{"compound": "As dangling bond (backed by one As, one Ga and one In) with added O near the interface of Al₂O₃ on As-terminated In₀.₅Ga₀.₅As(001)", "system": "0.9 Å into the In0.5Ga0.5As from interface 1, the upper As-terminated (001) face of In0.5Ga0.5As against Al2O3", "method": "HISS", "remark": "one site in one model; a metastable level in HSE06; a lower structure may be missing; the passivant doesn't stay bonded at the defect; the defect moves or rebonds away from this site; the same calculation in HSE06 missed its lab check", "-2/-3 trap level above the In₀.₅Ga₀.₅As valence band edge [eV]": 0.59}